Calculated properties

DFT-HSE06 run on AlN, Li_Al-Ca_Al, charge 0, spin 1/2, about C1 symmetry, nucleus: Li with 4 N at 1.87 to 2.04 Å, part of the defect, 2.04 Å from the atom with the most spin (remark: the sign means little, as η is near 1) finished: quadrupole coupling eQVzz/h of ⁷Li = 0.41 MHz, field-gradient asymmetry η = 0.90